Ti2RhSi2 in P4/mbm, As substituting for Si, 1 in 12 | rev-vdW-DF2 | DOS within ~0.4 eV of E_F 0.587 states/eV per atom
ordered Mg0.5Zn0.5Zr2 in P4/mmm, tetragonal, Hf incorporated on the Zr sublattice (next to 4 Mg and 8 Zr), 1 out of 16 | r²SCAN (remark: doubtful: it relaxed to a cell whose proportions differ from the given one's by over 8%) | DOS within ~0.4 eV of E_F 0.835 states/eV per atom
La4PdPSe2 in P2/m | rev-vdW-DF2 | DOS within ~0.4 eV of E_F 0.675 states/eV per atom
Y5PtSe4 in Fmmm, orthorhombic, S incorporated on the Se sublattice (site 1 of 2), 1 out of 12 | GGA-PBEsol | DOS within ~0.4 eV of E_F 0.540 states/eV per atom
RbO8 in P4/mmm, tetragonal, neutral O vacancy, simulation box of 36 atoms | HSE06+D3(BJ) | DOS within ~0.4 eV of E_F 0.222 states/eV per atom
Ca2Mg3Ir in P63/mmc, hexagonal | r²SCAN+D3(BJ)-ATM+SOC | DOS within ~0.4 eV of E_F 0.564 states/eV per atom
USeTe in Pnma, orthorhombic | PBEsol+SOC | DOS within ~0.4 eV of E_F 1.748 states/eV per atom | largest on-site spin moment 1.644 μ_B | maximum absolute local orbital moment 2.191 μ_B
TiCu9In2 in C2/m, monoclinic, neutral Cu on the In site, simulation box of 36 atoms | r²SCAN | DOS within ~0.4 eV of E_F 0.508 states/eV per atom
CrNbCN in R3m, rhombohedral | GGA-PBEsol | DOS within ~0.4 eV of E_F 0.506 states/eV per atom | electron spin polarization in an energy window around E_F 26.74 % | largest on-site spin moment 1.737 μ_B
aluminum diboride in P6/mmm, hexagonal, Ti incorporated on the Al sublattice, 1 out of 24 | optPBE-vdW | DOS within ~0.4 eV of E_F 0.130 states/eV per atom
Hf3CP in Cmcm, orthorhombic | r²SCAN+SOC | DOS within ~0.4 eV of E_F 0.346 states/eV per atom
L12 NbRu3 in Pm-3m, Hf substituting for Nb, 1 in 8 | r²SCAN | DOS within ~0.4 eV of E_F 1.083 states/eV per atom
Ti3AlC in Cmcm, orthorhombic | r²SCAN+D3(BJ)-ATM | DOS within ~0.4 eV of E_F 0.615 states/eV per atom
PdAu3Al in C2/m, neutral Pd vacancy, 30-atom cell | OFR2 | DOS within ~0.4 eV of E_F 0.316 states/eV per atom
SnPt4Se10 in P-3m1, trigonal, Ga incorporated on the Sn sublattice, 1 out of 4 | r²SCAN | DOS within ~0.4 eV of E_F 0.152 states/eV per atom
FeCo2S4 in I41/amd | AM05 | DOS within ~0.4 eV of E_F 0.742 states/eV per atom